Relaxed structures from a DFT study of S on C's site at the Si core of the basal 90° Shockley partial in SiC (P63mc)

They can include metastable forms and reference structures, such as a clean host or a free molecule. Learned potentials proposed many of the starting structures, and made any amorphous part.

The defect in the dipole's cell (C447SSi448, charge +2), relaxed in r2SCAN:
896
Lattice="19.5304 -20.1947 -1.4829 17.7455 20.1947 1.5496 0 0 12.3107" pbc="T T T"
C 7.014 -2.98 -0.084
Si 5.338 -2.254 -0.104
C 19.109 -17.968 -0.037
Si 20.909 -17.344 -0.037
C 20.986 -15.451 -0.012
C 15.691 -15.423 -0.016
Si 17.466 -14.799 -0.01
Si 22.779 -14.829 -0.004
C 17.5 -12.907 0.012
C 22.815 -12.922 0.023
Si 15.737 -12.273 0.014
Si 21.041 -12.288 0.021
Si 26.389 -12.323 0.047
C 10.428 -10.414 0.023
C 15.735 -10.396 0.033
C 21.051 -10.391 0.041
Si 13.962 -9.777 0.033
Si 19.269 -9.761 0.041
C 8.647 -7.951 0.005
Si 10.419 -7.356 0.038
C 31.82 -5.322 0.03
Si 6.937 -4.852 -0.033
Si 28.181 -4.592 0.048
C 33.761 -2.815 -0.004
C 28.189 -2.604 0.017
Si 32.02 -2.146 0.002
C 26.398 -10.401 0.054
Si 24.617 -9.755 0.051
C 13.939 -7.9 0.052
C 19.247 -7.864 0.062
C 24.615 -7.831 0.066
C 29.98 -7.839 0.06
Si 15.693 -7.258 0.061
Si 21.015 -7.234 0.069
Si 26.396 -7.189 0.07
C 10.411 -5.508 0.062
C 15.641 -5.375 0.087
C 20.961 -5.341 0.09
C 26.384 -5.252 0.082
Si 12.137 -4.819 0.086
Si 17.385 -4.728 0.093
Si 22.723 -4.698 0.102
C 12.082 -2.934 0.134
C 17.271 -2.835 0.118
C 22.594 -2.802 0.142
Si 15.473 -2.218 0.127
Si 20.765 -2.184 0.128
Si 26.209 -2.057 0.147
C 20.563 -0.302 0.144
Si 18.754 0.326 0.133
Si 10.319 -2.408 0.157
C 15.25 -0.334 0.155
Si 13.422 0.278 0.2
Si 24.031 0.38 0.198
C 25.837 -0.212 0.298
C 9.896 -0.574 0.453
C 8.31 -0.559 1.101
C 29.628 -0.193 1.3
C 4.442 -2.876 1.446
Si 7.892 -2.392 1.442
Si 2.722 -2.213 1.449
C 2.936 -0.318 1.409
Si 4.765 0.292 1.363
Si 31.426 0.396 1.426
C 4.941 2.183 1.428
Si 6.781 2.765 1.438
Si 18.253 -17.329 1.504
C 23.659 -15.471 1.531
C 18.331 -15.44 1.525
Si 14.836 -14.772 1.526
Si 20.114 -14.811 1.531
C 14.857 -12.893 1.549
Si 7.767 -7.349 1.538
C 7.78 -5.495 1.521
C 31.012 -2.759 1.532
Si 34.694 -2.183 1.528
Si 29.224 -2.048 1.53
C 34.893 -0.29 1.488
Si 36.698 0.336 1.499
C 31.59 2.278 1.496
Si 33.369 2.888 1.51
Si 28.162 3.034 1.527
C 6.821 4.675 1.494
C 28.177 4.874 1.54
Si 29.949 5.458 1.538
Si 10.434 10.42 1.548
C 15.803 12.309 1.53
C 21.101 12.284 1.533
Si 17.59 12.93 1.527
Si 22.873 12.888 1.535
Si 12.252 12.963 1.532
C 17.649 14.824 1.504
C 22.91 14.764 1.51
Si 14.116 15.479 1.504
Si 19.443 15.452 1.499
C 19.562 17.349 1.467
Si 17.824 17.997 1.468
C 20.151 -12.913 1.555
C 25.488 -12.947 1.578
Si 13.092 -12.267 1.55
Si 18.383 -12.282 1.555
Si 23.712 -12.299 1.568
C 13.087 -10.404 1.568
C 18.387 -10.394 1.576
C 23.725 -10.389 1.585
Si 11.312 -9.804 1.566
Si 16.611 -9.764 1.576
Si 21.94 -9.757 1.584
Si 27.291 -9.756 1.596
C 11.301 -7.945 1.577
C 16.586 -7.875 1.597
C 21.927 -7.85 1.603
C 27.297 -7.819 1.603
Si 13.051 -7.297 1.593
Si 18.347 -7.244 1.604
Si 23.702 -7.213 1.609
Si 29.082 -7.183 1.594
C 13.017 -5.425 1.62
C 18.29 -5.356 1.627
C 23.663 -5.309 1.629
C 29.098 -5.239 1.577
Si 9.542 -4.917 1.602
Si 14.747 -4.752 1.63
Si 20.044 -4.715 1.635
Si 30.935 -4.665 1.566
Si 25.439 -4.647 1.637
C 10.509 2.084 1.649
C 21.245 2.231 1.647
C 26.428 2.393 1.637
Si 12.302 2.767 1.649
Si 17.694 2.839 1.642
Si 22.979 2.883 1.646
C 12.236 4.671 1.605
C 17.612 4.727 1.612
C 22.919 4.763 1.61
Si 8.627 5.282 1.562
Si 14.019 5.329 1.604
Si 19.375 5.368 1.608
Si 24.66 5.436 1.596
C 8.636 7.216 1.556
C 13.992 7.238 1.579
C 19.338 7.259 1.584
C 24.642 7.303 1.577
C 29.954 7.322 1.558
Si 12.206 7.857 1.571
Si 17.558 7.879 1.579
Si 22.867 7.898 1.579
Si 28.179 7.926 1.562
C 12.21 9.774 1.551
C 17.551 9.771 1.557
C 22.856 9.767 1.562
Si 15.779 10.405 1.551
Si 21.089 10.398 1.556
Si 26.396 10.383 1.565
C 9.558 -3.087 1.667
C 14.647 -2.86 1.663
C 19.922 -2.822 1.662
C 25.35 -2.744 1.672
Si 12.863 -2.26 1.683
Si 18.111 -2.2 1.66
Si 23.471 -2.151 1.675
C 17.912 -0.316 1.673
C 23.213 -0.277 1.721
Si 16.097 0.31 1.685
Si 21.405 0.343 1.684
C 15.934 2.202 1.652
C 12.574 -0.378 1.765
Si 10.703 0.184 1.893
Si 26.621 0.554 1.885
Si 7.495 0.205 2.747
Si 28.835 0.561 2.799
C 5.623 -0.36 2.874
C 19.109 -17.968 3.04
Si 20.909 -17.344 3.04
Si 6.937 -4.852 3.045
C 7.014 -2.98 2.994
Si 5.338 -2.254 2.973
C 32.248 -0.261 2.975
Si 2.083 0.322 2.957
Si 34.052 0.355 3.019
C 7.687 2.104 2.967
C 2.246 2.213 2.98
C 34.211 2.241 3.046
C 29.009 2.401 3.039
Si 4.061 2.825 2.975
Si 30.771 2.952 3.042
Si 5.932 5.329 3.034
C 14.983 14.838 3.045
C 20.293 14.807 3.043
Si 22.075 15.422 3.04
Si 16.79 15.464 3.04
C 16.909 17.362 3.014
C 20.986 -15.45 3.066
C 15.691 -15.422 3.061
Si 17.467 -14.798 3.067
Si 22.779 -14.828 3.073
C 17.499 -12.907 3.09
C 22.815 -12.921 3.1
Si 15.737 -12.273 3.091
Si 21.042 -12.287 3.098
Si 26.389 -12.32 3.124
C 10.428 -10.415 3.102
C 15.735 -10.396 3.111
C 21.051 -10.39 3.118
C 26.399 -10.397 3.13
Si 13.961 -9.777 3.111
Si 19.27 -9.76 3.119
Si 24.618 -9.752 3.128
C 8.647 -7.951 3.083
C 13.939 -7.9 3.13
C 19.248 -7.863 3.139
C 24.615 -7.83 3.144
C 29.976 -7.828 3.13
Si 10.419 -7.356 3.116
Si 15.692 -7.258 3.139
Si 21.017 -7.232 3.145
Si 26.396 -7.183 3.145
C 10.411 -5.508 3.14
C 31.819 -5.319 3.105
Si 28.18 -4.584 3.114
C 33.75 -2.812 3.068
C 28.17 -2.605 3.075
Si 31.991 -2.146 3.052
Si 9.545 2.689 3.14
C 9.528 4.625 3.119
C 14.934 4.71 3.15
C 25.544 4.834 3.135
C 30.813 4.819 3.071
Si 11.32 5.292 3.134
Si 16.706 5.354 3.146
Si 22.026 5.386 3.145
Si 27.297 5.475 3.089
C 11.311 7.218 3.111
C 16.671 7.252 3.121
C 21.995 7.269 3.122
C 27.294 7.33 3.099
Si 9.531 7.857 3.096
Si 14.885 7.87 3.115
Si 20.218 7.885 3.119
Si 25.518 7.917 3.112
C 9.537 9.784 3.085
C 14.884 9.771 3.093
C 20.208 9.768 3.098
C 25.51 9.774 3.106
Si 13.109 10.41 3.088
Si 18.44 10.403 3.092
Si 23.737 10.388 3.098
C 13.131 12.326 3.071
C 18.46 12.299 3.069
C 23.74 12.26 3.079
Si 14.928 12.94 3.066
Si 20.238 12.918 3.068
C 15.64 -5.376 3.164
C 20.965 -5.338 3.167
C 26.384 -5.255 3.16
Si 12.137 -4.819 3.163
Si 17.385 -4.728 3.17
Si 22.729 -4.694 3.175
C 12.082 -2.934 3.211
C 17.268 -2.836 3.195
C 22.615 -2.799 3.206
Si 10.319 -2.408 3.235
Si 15.472 -2.219 3.204
Si 20.779 -2.185 3.199
Si 26.218 -2.069 3.213
C 15.249 -0.334 3.232
C 20.57 -0.303 3.218
Si 18.758 0.325 3.208
C 13.242 2.17 3.2
C 18.601 2.216 3.184
C 23.864 2.262 3.19
Si 15.015 2.818 3.185
Si 20.349 2.855 3.181
Si 25.564 2.978 3.174
C 20.273 4.739 3.151
Si 13.422 0.278 3.277
Si 24.038 0.376 3.273
C 25.839 -0.218 3.378
C 9.896 -0.574 3.53
C 8.31 -0.559 4.179
C 29.628 -0.189 4.369
Si 4.765 0.292 4.441
C 4.442 -2.876 4.525
Si 7.891 -2.392 4.52
Si 2.722 -2.213 4.527
Si 29.228 -2.043 4.538
C 2.937 -0.318 4.487
Si 31.425 0.397 4.495
C 4.941 2.183 4.506
Si 6.781 2.765 4.515
C 19.564 17.349 4.545
Si 17.827 17.997 4.545
C 18.016 19.892 4.519
Si 18.255 -17.328 4.581
C 23.659 -15.471 4.608
C 18.331 -15.439 4.603
Si 14.837 -14.77 4.604
Si 20.114 -14.811 4.608
C 14.857 -12.892 4.626
C 20.152 -12.912 4.632
Si 13.092 -12.268 4.628
Si 18.384 -12.281 4.633
Si 23.712 -12.298 4.645
C 13.087 -10.405 4.646
Si 11.312 -9.804 4.643
Si 7.767 -7.349 4.616
C 7.78 -5.495 4.599
Si 30.935 -4.665 4.637
C 31.013 -2.757 4.602
Si 34.695 -2.183 4.595
C 34.891 -0.29 4.562
Si 36.698 0.336 4.574
C 31.59 2.279 4.573
Si 33.369 2.888 4.586
Si 28.163 3.036 4.597
C 6.821 4.675 4.572
C 28.177 4.876 4.616
Si 8.627 5.282 4.639
Si 29.949 5.458 4.614
C 8.636 7.217 4.633
C 29.954 7.323 4.636
Si 12.205 7.859 4.648
Si 28.179 7.926 4.64
C 12.208 9.776 4.629
C 17.552 9.771 4.635
C 22.857 9.767 4.64
Si 10.432 10.429 4.622
Si 15.78 10.404 4.628
Si 21.089 10.398 4.633
Si 26.396 10.383 4.643
C 15.804 12.308 4.607
C 21.101 12.284 4.611
Si 17.591 12.93 4.604
Si 22.873 12.888 4.612
Si 12.248 12.968 4.606
C 17.65 14.823 4.582
C 22.91 14.764 4.588
Si 14.112 15.483 4.579
Si 19.443 15.451 4.577
C 25.488 -12.947 4.654
C 18.387 -10.393 4.653
C 23.725 -10.389 4.661
Si 16.611 -9.764 4.654
Si 21.94 -9.757 4.661
Si 27.291 -9.755 4.672
C 11.301 -7.945 4.655
C 16.586 -7.875 4.675
C 21.927 -7.85 4.681
C 27.297 -7.819 4.68
Si 13.051 -7.297 4.671
Si 18.347 -7.244 4.681
Si 23.702 -7.213 4.685
Si 29.082 -7.182 4.664
C 13.017 -5.424 4.698
C 18.29 -5.356 4.704
C 23.664 -5.309 4.707
C 29.098 -5.239 4.654
Si 9.542 -4.917 4.68
Si 14.747 -4.752 4.708
Si 20.044 -4.715 4.709
Si 25.439 -4.647 4.707
C 9.558 -3.087 4.745
C 14.647 -2.86 4.741
C 19.923 -2.822 4.732
Si 18.112 -2.2 4.733
Si 23.472 -2.152 4.746
C 17.912 -0.316 4.747
C 10.509 2.084 4.726
C 15.934 2.202 4.729
C 21.245 2.231 4.725
C 26.429 2.394 4.715
Si 12.302 2.767 4.726
Si 17.694 2.839 4.718
Si 22.979 2.883 4.722
C 12.236 4.671 4.683
C 17.612 4.727 4.689
C 22.919 4.763 4.688
Si 14.019 5.329 4.682
Si 19.375 5.368 4.685
Si 24.66 5.435 4.673
C 13.992 7.239 4.657
C 19.338 7.259 4.661
C 24.642 7.302 4.655
Si 17.558 7.879 4.656
Si 22.867 7.898 4.657
C 25.35 -2.745 4.751
Si 12.863 -2.26 4.76
C 12.574 -0.378 4.843
C 23.213 -0.277 4.798
Si 16.097 0.31 4.761
Si 21.405 0.343 4.759
Si 10.703 0.184 4.971
Si 26.616 0.555 4.956
Si 7.495 0.206 5.824
Si 28.831 0.582 5.852
C 5.623 -0.36 5.952
C 32.253 -0.258 6.049
Si 2.082 0.322 6.034
C 7.687 2.104 6.045
C 19.109 -17.968 6.118
Si 20.909 -17.344 6.118
C 20.986 -15.45 6.143
C 15.693 -15.42 6.139
Si 17.468 -14.797 6.145
Si 6.937 -4.852 6.123
C 7.014 -2.98 6.071
C 33.763 -2.815 6.14
C 28.188 -2.602 6.135
Si 5.338 -2.254 6.051
Si 32.024 -2.143 6.102
Si 34.057 0.357 6.094
C 2.245 2.213 6.058
C 34.212 2.243 6.123
C 29.011 2.409 6.112
Si 4.061 2.825 6.053
Si 30.774 2.957 6.116
C 30.814 4.822 6.148
Si 5.932 5.329 6.111
C 13.131 12.326 6.146
C 18.46 12.299 6.147
Si 14.928 12.94 6.142
Si 20.238 12.918 6.145
C 14.983 14.839 6.121
C 20.293 14.807 6.121
Si 22.075 15.422 6.118
Si 16.79 15.464 6.116
C 16.909 17.362 6.089
Si 22.779 -14.829 6.15
C 17.5 -12.906 6.168
C 22.815 -12.922 6.177
Si 15.737 -12.273 6.169
Si 21.042 -12.288 6.175
Si 26.389 -12.323 6.2
C 10.428 -10.415 6.179
C 15.735 -10.396 6.188
C 21.051 -10.391 6.195
C 26.398 -10.4 6.206
Si 13.962 -9.777 6.188
Si 19.269 -9.761 6.196
Si 24.617 -9.755 6.204
C 8.648 -7.951 6.161
C 13.939 -7.9 6.207
C 19.247 -7.864 6.216
C 24.615 -7.831 6.222
C 29.98 -7.838 6.199
Si 10.419 -7.356 6.193
Si 15.693 -7.258 6.216
Si 21.015 -7.234 6.222
Si 26.396 -7.188 6.221
C 10.411 -5.508 6.218
C 15.641 -5.375 6.242
C 20.962 -5.34 6.245
C 31.819 -5.321 6.179
C 26.384 -5.249 6.24
Si 12.137 -4.819 6.241
Si 17.385 -4.728 6.247
Si 22.724 -4.698 6.248
Si 28.182 -4.591 6.181
Si 9.545 2.689 6.217
C 9.528 4.625 6.196
C 14.934 4.71 6.227
C 20.272 4.74 6.228
C 25.545 4.832 6.215
Si 11.32 5.292 6.211
Si 16.707 5.354 6.223
Si 22.025 5.388 6.221
Si 27.299 5.471 6.168
C 11.311 7.218 6.189
C 16.671 7.252 6.198
C 21.994 7.27 6.199
C 27.294 7.327 6.178
Si 9.531 7.857 6.172
Si 14.885 7.87 6.192
Si 20.218 7.886 6.196
Si 25.518 7.916 6.19
C 9.537 9.784 6.16
C 14.884 9.771 6.171
C 20.208 9.768 6.176
C 25.511 9.774 6.183
Si 13.109 10.41 6.164
Si 18.44 10.403 6.17
Si 23.738 10.388 6.176
C 23.74 12.259 6.157
C 12.082 -2.934 6.289
C 17.271 -2.835 6.271
C 22.598 -2.802 6.271
Si 10.319 -2.408 6.312
Si 15.473 -2.218 6.281
Si 20.767 -2.184 6.271
Si 26.207 -2.059 6.283
C 15.25 -0.334 6.309
C 20.563 -0.302 6.291
Si 18.754 0.326 6.284
Si 24.029 0.38 6.348
C 13.243 2.17 6.278
C 18.599 2.217 6.261
C 23.863 2.264 6.27
Si 15.015 2.818 6.262
Si 20.347 2.857 6.256
Si 25.565 2.976 6.251
Si 13.422 0.278 6.355
C 25.835 -0.216 6.456
C 9.896 -0.574 6.608
C 8.31 -0.559 7.256
Si 29.393 -1.966 7.41
C 29.645 -0.15 7.431
Si 4.765 0.292 7.518
C 4.442 -2.876 7.602
Si 7.892 -2.392 7.597
Si 2.721 -2.213 7.604
C 2.936 -0.318 7.565
C 34.889 -0.289 7.641
Si 31.448 0.418 7.571
C 4.941 2.183 7.583
C 31.596 2.288 7.649
Si 6.78 2.765 7.593
C 6.821 4.675 7.649
C 19.562 17.349 7.623
Si 17.824 17.997 7.623
C 18.014 19.892 7.596
Si 18.255 -17.328 7.66
C 23.659 -15.472 7.686
C 18.331 -15.439 7.681
Si 14.836 -14.772 7.682
Si 20.114 -14.811 7.686
C 14.857 -12.893 7.704
C 20.152 -12.912 7.71
C 25.488 -12.948 7.732
Si 13.091 -12.268 7.706
Si 18.384 -12.281 7.711
Si 23.712 -12.301 7.722
C 13.087 -10.405 7.723
C 18.387 -10.393 7.731
C 23.723 -10.392 7.738
Si 11.312 -9.804 7.721
Si 16.611 -9.764 7.732
Si 21.938 -9.759 7.739
Si 27.29 -9.767 7.748
C 11.301 -7.945 7.732
Si 7.767 -7.349 7.693
Si 13.052 -7.297 7.748
Si 29.09 -7.224 7.733
C 7.78 -5.495 7.676
C 29.104 -5.267 7.72
Si 30.946 -4.678 7.714
C 31.048 -2.764 7.666
Si 34.692 -2.181 7.677
Si 36.698 0.337 7.653
Si 33.374 2.893 7.664
Si 28.169 3.025 7.679
C 28.179 4.867 7.697
Si 8.627 5.282 7.717
Si 29.949 5.456 7.693
C 8.636 7.216 7.71
C 13.993 7.238 7.734
C 19.338 7.259 7.739
C 24.642 7.302 7.732
C 29.953 7.32 7.714
Si 12.206 7.857 7.725
Si 17.558 7.879 7.734
Si 22.867 7.898 7.734
Si 28.179 7.925 7.717
C 12.21 9.774 7.706
C 17.551 9.771 7.712
C 22.856 9.767 7.718
Si 10.434 10.421 7.695
Si 15.779 10.405 7.706
Si 21.089 10.398 7.711
Si 26.397 10.382 7.721
C 15.803 12.309 7.685
C 21.101 12.284 7.689
Si 17.59 12.93 7.682
Si 22.873 12.888 7.69
Si 12.252 12.963 7.68
C 17.649 14.824 7.66
C 22.91 14.763 7.666
Si 14.116 15.48 7.655
Si 19.443 15.452 7.655
C 16.586 -7.875 7.752
C 21.923 -7.853 7.758
C 27.295 -7.83 7.756
Si 18.347 -7.244 7.759
Si 23.696 -7.22 7.761
C 13.017 -5.424 7.776
C 18.29 -5.356 7.782
C 23.657 -5.314 7.785
Si 9.542 -4.917 7.758
Si 14.748 -4.752 7.786
Si 20.043 -4.715 7.787
Si 25.426 -4.663 7.781
C 9.558 -3.087 7.822
C 14.648 -2.859 7.818
C 19.923 -2.821 7.811
C 25.304 -2.749 7.811
Si 12.864 -2.26 7.838
Si 18.111 -2.2 7.812
Si 23.416 -2.148 7.809
C 17.912 -0.315 7.826
Si 16.097 0.31 7.839
Si 21.39 0.348 7.833
C 10.509 2.084 7.804
C 15.934 2.202 7.806
C 21.24 2.234 7.801
C 26.433 2.383 7.795
Si 12.302 2.767 7.803
Si 17.693 2.84 7.796
Si 22.972 2.89 7.796
C 12.236 4.671 7.76
C 17.612 4.727 7.767
C 22.916 4.766 7.764
Si 14.02 5.329 7.759
Si 19.375 5.368 7.762
Si 24.659 5.437 7.75
C 12.574 -0.378 7.92
C 23.195 -0.272 7.871
Si 10.703 0.184 8.048
Si 26.607 0.546 8.034
Si 7.495 0.206 8.902
C 5.623 -0.36 9.029
Si 28.84 0.545 8.972
C 7.013 -2.98 9.149
Si 5.337 -2.254 9.129
C 32.245 -0.252 9.13
Si 2.082 0.322 9.112
C 7.686 2.104 9.123
C 2.245 2.213 9.135
Si 4.061 2.825 9.13
C 19.109 -17.968 9.196
Si 20.909 -17.344 9.196
C 20.986 -15.451 9.221
C 15.692 -15.421 9.217
Si 17.468 -14.797 9.223
Si 22.779 -14.829 9.229
C 17.5 -12.906 9.245
Si 15.737 -12.273 9.247
C 8.648 -7.951 9.238
Si 6.937 -4.852 9.2
C 33.749 -2.81 9.223
S 28.142 -2.564 9.221
Si 32.004 -2.132 9.207
Si 34.057 0.358 9.175
C 34.212 2.244 9.201
C 29.014 2.384 9.196
Si 30.776 2.95 9.199
C 30.812 4.817 9.226
Si 5.932 5.328 9.189
Si 27.298 5.472 9.245
Si 9.532 7.854 9.25
C 9.538 9.783 9.238
C 14.884 9.771 9.248
Si 13.109 10.409 9.242
Si 18.44 10.403 9.247
C 13.13 12.327 9.224
C 18.46 12.299 9.225
C 23.74 12.259 9.234
Si 14.928 12.94 9.22
Si 20.238 12.918 9.223
C 14.982 14.84 9.199
C 20.293 14.807 9.199
Si 22.075 15.422 9.196
Si 16.79 15.464 9.194
C 16.906 17.363 9.168
C 22.815 -12.922 9.255
Si 21.042 -12.288 9.254
Si 26.388 -12.325 9.279
C 10.428 -10.415 9.256
C 15.735 -10.396 9.266
C 21.051 -10.392 9.273
C 26.397 -10.402 9.285
Si 13.962 -9.777 9.266
Si 19.269 -9.761 9.274
Si 24.612 -9.764 9.283
C 13.939 -7.9 9.285
C 19.247 -7.864 9.294
C 24.603 -7.843 9.299
C 29.978 -7.839 9.285
Si 10.419 -7.356 9.271
Si 15.693 -7.258 9.294
Si 21.014 -7.235 9.3
Si 26.38 -7.23 9.301
C 10.412 -5.508 9.295
C 15.641 -5.375 9.32
C 20.961 -5.34 9.323
C 26.363 -5.287 9.317
C 31.819 -5.316 9.259
Si 28.179 -4.865 9.276
Si 12.137 -4.819 9.319
Si 17.385 -4.727 9.325
Si 22.721 -4.698 9.331
C 17.271 -2.835 9.35
C 18.598 2.217 9.34
C 23.852 2.278 9.344
Si 9.545 2.689 9.295
Si 15.015 2.818 9.34
Si 20.345 2.858 9.336
Si 25.562 2.978 9.329
C 9.528 4.625 9.274
C 14.934 4.71 9.305
C 20.272 4.74 9.307
C 25.543 4.832 9.289
Si 11.32 5.292 9.289
Si 16.707 5.354 9.301
Si 22.024 5.388 9.3
C 11.311 7.217 9.266
C 16.671 7.252 9.276
C 21.994 7.27 9.277
C 27.294 7.327 9.254
Si 14.885 7.869 9.27
Si 20.218 7.886 9.274
Si 25.518 7.917 9.267
C 20.208 9.768 9.253
C 25.511 9.774 9.261
Si 23.737 10.388 9.254
C 12.083 -2.934 9.367
C 22.599 -2.799 9.362
Si 10.32 -2.408 9.39
Si 15.473 -2.218 9.359
Si 20.763 -2.183 9.355
Si 25.865 -1.991 9.388
C 15.25 -0.333 9.387
C 20.563 -0.3 9.373
Si 13.422 0.278 9.433
Si 18.753 0.327 9.364
Si 23.984 0.407 9.425
C 13.243 2.17 9.355
C 25.782 -0.179 9.532
C 9.896 -0.574 9.686
C 8.31 -0.559 10.334
C 2.936 -0.318 10.642
C 29.658 -0.172 10.562
Si 4.765 0.292 10.596
Si 18.255 -17.329 10.738
C 4.441 -2.876 10.68
Si 7.892 -2.392 10.675
Si 2.721 -2.213 10.682
C 34.889 -0.289 10.72
Si 36.697 0.337 10.731
Si 31.451 0.409 10.667
C 4.941 2.183 10.661
C 31.596 2.284 10.732
Si 6.781 2.765 10.671
Si 33.374 2.892 10.744
C 6.821 4.675 10.727
C 17.649 14.824 10.737
C 22.91 14.764 10.744
Si 14.116 15.484 10.735
Si 19.443 15.452 10.733
C 19.562 17.349 10.701
Si 17.824 17.997 10.701
C 18.014 19.893 10.674
C 23.659 -15.472 10.764
C 18.331 -15.439 10.759
Si 14.836 -14.771 10.76
Si 20.114 -14.811 10.764
C 14.857 -12.892 10.782
C 20.152 -12.913 10.788
C 25.488 -12.948 10.811
Si 13.092 -12.268 10.783
Si 18.383 -12.282 10.789
Si 23.712 -12.301 10.801
C 13.087 -10.405 10.8
C 18.387 -10.394 10.809
C 23.723 -10.393 10.819
Si 11.312 -9.804 10.799
Si 16.611 -9.764 10.809
Si 21.938 -9.76 10.817
Si 27.29 -9.767 10.83
C 11.301 -7.945 10.81
C 16.585 -7.875 10.83
C 21.923 -7.853 10.837
C 27.295 -7.831 10.837
Si 7.767 -7.349 10.771
Si 13.052 -7.297 10.826
Si 18.346 -7.244 10.837
Si 23.696 -7.221 10.844
Si 29.09 -7.226 10.836
C 7.78 -5.495 10.754
C 29.106 -5.27 10.826
Si 9.542 -4.917 10.835
Si 30.948 -4.68 10.801
C 31.046 -2.768 10.776
Si 34.691 -2.182 10.757
Si 28.164 3.029 10.755
C 12.236 4.671 10.838
C 17.612 4.727 10.845
C 22.917 4.766 10.844
C 28.179 4.87 10.771
Si 8.627 5.281 10.795
Si 14.02 5.329 10.837
Si 19.375 5.368 10.841
Si 24.659 5.437 10.828
Si 29.949 5.456 10.77
C 8.636 7.216 10.789
C 13.993 7.238 10.812
C 19.338 7.259 10.817
C 24.642 7.302 10.81
C 29.954 7.321 10.791
Si 12.206 7.856 10.803
Si 17.558 7.879 10.812
Si 22.867 7.898 10.812
Si 28.179 7.925 10.795
C 12.21 9.773 10.784
C 17.551 9.771 10.79
C 22.856 9.767 10.795
Si 10.435 10.418 10.777
Si 15.779 10.404 10.784
Si 21.089 10.398 10.789
Si 26.397 10.382 10.799
C 15.803 12.309 10.763
C 21.101 12.284 10.766
Si 17.59 12.93 10.76
Si 22.873 12.888 10.768
Si 12.251 12.962 10.761
C 13.017 -5.424 10.853
C 18.29 -5.356 10.86
C 23.656 -5.315 10.862
Si 14.748 -4.752 10.863
Si 20.043 -4.715 10.867
Si 25.424 -4.665 10.877
C 9.558 -3.087 10.9
C 14.648 -2.859 10.896
C 19.923 -2.821 10.893
C 25.296 -2.755 10.936
Si 12.864 -2.26 10.916
Si 18.111 -2.2 10.891
Si 23.411 -2.148 10.925
C 17.912 -0.315 10.905
Si 16.097 0.31 10.917
Si 21.391 0.348 10.92
C 10.509 2.084 10.882
C 15.934 2.202 10.884
C 21.24 2.234 10.881
C 26.427 2.393 10.868
Si 12.302 2.767 10.881
Si 17.693 2.84 10.875
Si 22.973 2.89 10.882
Si 29.376 -1.972 10.951
C 12.574 -0.378 10.998
C 23.196 -0.271 10.958
Si 10.703 0.184 11.126
Si 26.613 0.559 11.118
Si 7.495 0.205 11.98
C 5.623 -0.36 12.107
Si 28.835 0.578 12.052
C 32.257 -0.261 12.215
Si 2.082 0.322 12.19
C 7.687 2.104 12.2
C 2.245 2.213 12.213
Si 4.061 2.825 12.208
C 16.906 17.363 12.245
Si 34.058 0.356 12.257
C 34.213 2.242 12.28
C 29.008 2.407 12.276
Si 30.774 2.955 12.279
C 30.813 4.82 12.304
Si 5.932 5.328 12.267
Si 27.298 5.472 12.322
C 11.311 7.217 12.344
C 27.294 7.328 12.331
Si 9.532 7.854 12.329
Si 14.885 7.869 12.348
Si 25.518 7.916 12.345
C 9.538 9.782 12.318
C 14.884 9.771 12.326
C 20.208 9.768 12.331
C 25.511 9.774 12.338
Si 13.109 10.409 12.32
Si 18.44 10.403 12.325
Si 23.738 10.388 12.331
C 13.13 12.327 12.303
C 18.459 12.299 12.302
C 23.74 12.259 12.312
Si 14.928 12.94 12.298
Si 20.238 12.918 12.301
C 14.982 14.84 12.277
C 20.293 14.807 12.277
Si 22.075 15.422 12.273
Si 16.79 15.464 12.272
C 13.243 2.17 12.433
C 18.599 2.217 12.418
C 23.862 2.264 12.422
Si 9.545 2.689 12.373
Si 15.015 2.818 12.418
Si 20.347 2.857 12.416
Si 25.563 2.979 12.408
C 9.528 4.625 12.352
C 14.934 4.71 12.383
C 20.272 4.74 12.385
C 25.544 4.834 12.367
Si 11.32 5.292 12.367
Si 16.707 5.354 12.379
Si 22.025 5.388 12.38
C 16.671 7.252 12.354
C 21.994 7.27 12.355
Si 20.218 7.886 12.352
C 18.014 19.892 13.752
